compound; case; method; remark; log10 of the uptake rate ratio of Mo(110) to SiOCH at 250 °C; log10 of the uptake rate ratio of Mo(110) to SiOCH at 350 °C
bare Mo(110) vs. methylated a-SiO2 as a SiOCH model (2.8 nm⁻² Si-CH3, 1.4 nm⁻² OH); initial uptake of bis(ethylcyclopentadienyl)ruthenium with no inhibitor, precursor partial pressure 10 Pa; transition-state theory on rev-vdW-DF2//r2SCAN+rVV10 (no better than guessing on published processes); "this method missed its lab check on sticking probabilities; first steps on ideal surfaces, not a film's selectivity; one patch of a glass that a learned potential made; the slab may have a lower form; this approach missed its lab check on selectivity; uptake on Mo(110) may be too high; uptake on SiOCH may be too high"; 17.8; 15.0